Ba₂GeSb₂P₂ in I2₁2₁2₁ by r²SCANh => calculated smallest valence-to-conduction band separation at the same k-point 1.17 eV, calculated density 4.87 g/cm^3, decomposition energy (negative if stable) 104 meV per atom
In₃Ir₅S₁₂ (indium iridium sulfide) in C2/c by HSE06 => calculated smallest valence-to-conduction band separation at the same k-point 1.54 eV
CsReO₄ (cesium rhenium oxide) in P2₁/c by PBE0 => calculated smallest valence-to-conduction band separation at the same k-point 7.11 eV, calculated density 4.46 g/cm^3, decomposition energy (negative if stable) 5 meV per atom [observed: CsReO4 (orthorhombic H0_4, Pnma): density = 4.99 g/cm³]
RbCuTe₂Se₂ in P2₁2₁2₁ by HSE06 => calculated smallest valence-to-conduction band separation at the same k-point 1.56 eV, calculated SOC-corrected band gap 1.38 eV
TiSe (titanium selenide) in P6₃mc by HSE06 => calculated smallest valence-to-conduction band separation at the same k-point 1.11 eV, calculated density 4.20 g/cm^3, decomposition energy (negative if stable) 226 meV per atom
InN (indium nitride) by HSE06 => calculated smallest valence-to-conduction band separation at the same k-point 0.67 eV, calculated SOC-corrected band gap 0.67 eV [observed: band gap = 0.7 eV (300 K, direct), band gap = 0.7 eV (approximate)]
ZnGaON in P3m1 by HSE06 => calculated smallest valence-to-conduction band separation at the same k-point 2.65 eV, calculated SOC-corrected band gap 2.64 eV, calculated density 5.90 g/cm^3, decomposition energy (negative if stable) -5 meV per atom
GaWN₃ (gallium tungsten nitride) in Cc by r²SCANh => calculated smallest valence-to-conduction band separation at the same k-point 3.01 eV, calculated SOC-corrected band gap 2.84 eV, calculated density 5.96 g/cm^3, decomposition energy (negative if stable) 233 meV per atom
GaN₅ (gallium nitride) in Cm by HSE06 => calculated smallest valence-to-conduction band separation at the same k-point 4.91 eV, calculated SOC-corrected band gap 4.63 eV, calculated density 2.28 g/cm^3, decomposition energy (negative if stable) 780 meV per atom
HfO₂ (hafnium oxide) in P2₁/c by r²SCANh => calculated smallest valence-to-conduction band separation at the same k-point 5.47 eV, calculated density 10.09 g/cm^3, decomposition energy (negative if stable) 71 meV per atom [observed: HfO2 (phase not stated): smallest direct gap = 5.9 eV, density = 10.2 g/cm³]
ScSbO₄ in P4̄2₁m by r2SCAN => calculated smallest valence-to-conduction band separation at the same k-point 2.78 eV
CdIn₃AsSe₄ in P1 by r²SCAN+rVV10 => calculated smallest valence-to-conduction band separation at the same k-point 1.15 eV